[r2SCAN] FrCsKNbO4 (space group I-4) (remark: doubtful): directionally averaged hole effective mass (harmonic mean) = 5.556 m₀
[r2SCAN] MgPb₂SSe₂ (space group P3m1, #156): directionally averaged hole effective mass (harmonic mean) = 0.234 m₀
[r2SCAN] SrAuP (space group Cmc2₁, #36): directionally averaged hole effective mass (harmonic mean) = 0.145 m₀, shear modulus (VRH average) = 22.51 GPa, VRH Young's modulus = 57.92 GPa, isotropic Poisson ratio (VRH) = 0.287, longitudinal wave velocity of the polycrystalline aggregate = 3.282 km s⁻¹
[HSE06] K3ScF6 (space group C2/m) (remark: doubtful): directionally averaged hole effective mass (harmonic mean) = 7.314 m₀
[rVV10] Nb₂Rh₂InSb (space group I4̄2d, #122) (remark: doubtful: the gap is so narrow that the bands may be inverted): directionally averaged hole effective mass (harmonic mean) = 0.231 m₀
[PBEsol] Sc₂BiSbO₈ (space group Cmmm, #65): directionally averaged hole effective mass (harmonic mean) = 1.636 m₀, shear modulus (VRH average) = 82.26 GPa, VRH Young's modulus = 212.7 GPa, isotropic Poisson ratio (VRH) = 0.293, longitudinal wave velocity of the polycrystalline aggregate = 6.758 km s⁻¹
[r2SCAN] Cs₄Sn₂Br₃ClI₄ (space group C2/m, #12): directionally averaged hole effective mass (harmonic mean) = 0.208 m₀, energy relative to the composition-weighted average of Cs₂SnCl₂I₂ and Cs₂SnBr₂I₂ in their I4/mmm forms = 0.849 meV/atom
[r2SCAN+D3(BJ)] CuSe₂Cl (space group P2₁/c, #14), atomically thin sheet, number of layers: 1: directionally averaged hole effective mass (harmonic mean) = 0.874 m₀
[LDA] Ga5P4Sb (space group I-4): directionally averaged hole effective mass (harmonic mean) = 0.163 m₀
[r2SCAN] Th₂NBiO (space group I4̄m2, #119): directionally averaged hole effective mass (harmonic mean) = 0.285 m₀
[r2SCAN+rVV10] YCuO3 (space group Pbcm): directionally averaged hole effective mass (harmonic mean) = 1.248 m₀
[OFR2] ordered Sc₂Te₀.₅Se₂.₅ (space group C2, #5): directionally averaged hole effective mass (harmonic mean) = 0.386 m₀
[TASK] Ba₂ZrMnO₆ (space group Fm3̄m, #225) (remark: not the ground state; doubtful): directionally averaged hole effective mass (harmonic mean) = 1.263 m₀
[PBEsol] Cs₂Rb₂TeSSe₄ (space group Cm, #8): directionally averaged hole effective mass (harmonic mean) = 1.640 m₀, energy relative to the composition-weighted average of Rb₄TeSSe₄ and Cs₄TeSSe₄ in their Cm forms = 4.199 meV/atom
[PBEsol] Rb2In2As2O (space group C2/m) (remark: doubtful): directionally averaged hole effective mass (harmonic mean) = 0.320 m₀
[r2SCAN+D3(BJ)-ATM] Sc₂O₂ClBr (space group Pmm2, #25), atomically thin sheet, 3 monolayers: directionally averaged hole effective mass (harmonic mean) = 1.142 m₀
[r2SCAN+D3(BJ)] WMo₂SSe₅ (space group Cm, #8): directionally averaged hole effective mass (harmonic mean) = 0.836 m₀
[PBEsol] InGaNb₂O₈ (space group P2, #3) (remark: doubtful: two programs disagree under PBEsol): directionally averaged hole effective mass (harmonic mean) = 1.857 m₀
[SCAN] K2MgSnTe4 (space group I-42m): directionally averaged hole effective mass (harmonic mean) = 0.649 m₀
[LDA] Tl2PbI4 (space group C2/m): directionally averaged hole effective mass (harmonic mean) = 0.915 m₀
[HSE06+D3(BJ)] PtSn₂Nb₂S₁₀ (space group Cm, #8) (remark: doubtful): directionally averaged hole effective mass (harmonic mean) = 0.607 m₀
[WC] Cu₂InAlS₄ (space group I4̄2m, #121): directionally averaged hole effective mass (harmonic mean) = 0.416 m₀
[HISS] LaAlF₆ (space group Fm3̄m, #225) (remark: doubtful): directionally averaged hole effective mass (harmonic mean) = 5.970 m₀
[r2SCAN] brownmillerite-type dicalcium aluminate (remark: doubtful): directionally averaged hole effective mass (harmonic mean) = 1.296 m₀
[r2SCAN+D3(BJ)] In₆TeSeF₁₄ (space group Cm, #8) (remark: doubtful): directionally averaged hole effective mass (harmonic mean) = 3.077 m₀
[HSE06] AgZnVO₄ (space group I4̄, #82) (remark: doubtful): directionally averaged hole effective mass (harmonic mean) = 5.719 m₀
[EV93] Mg₂CuInS₄ (space group I4̄2m, #121) (remark: doubtful): directionally averaged hole effective mass (harmonic mean) = 1.143 m₀
[r2SCAN] Cd₄Si₃GeP₄As₄ (space group P1, #1): directionally averaged hole effective mass (harmonic mean) = 0.203 m₀, energy relative to the composition-weighted average of CdSiPAs and CdGePAs in their Cc forms = 0.714 meV/atom
[r2SCAN] PbCdSTe (space group R3m, #160): directionally averaged hole effective mass (harmonic mean) = 0.465 m₀
[rVV10] ordered GaSe₀.₂₅S₀.₇₅ (space group Cm, #8): directionally averaged hole effective mass (harmonic mean) = 0.288 m₀, shear modulus (VRH average) = 19.98 GPa, VRH Young's modulus = 50.12 GPa, largest normal-mode wavenumber at the simulation cell's Brillouin-zone center = 333.3 cm⁻¹, energy relative to the composition-weighted average of GaSe and GaS in their R3m forms = 5.508 meV/atom, isotropic Poisson ratio (VRH) = 0.255
[r2SCAN+rVV10] Ra4Mg4SbP3H4 (space group P3m1): directionally averaged hole effective mass (harmonic mean) = 0.867 m₀
[SCAN+rVV10] Pt₂TeSCl₄ (space group P1, #1): directionally averaged hole effective mass (harmonic mean) = 1.043 m₀